Calculated properties

According to DFT (r2SCAN), Al substituting for Zn (site 2 of 3) in Cd3Zn3S2Se4 [Cm] (1 in 9) has a lattice parameter along the a axis of 15.27 Å, a unit-cell edge length b of 4.107 Å, a lattice parameter c of 9.872 Å, a ⟨d_NN⟩ (dopant site, 4-fold coordination) of 2.422 Å and a relative change in mean atomic volume of 1.271 %.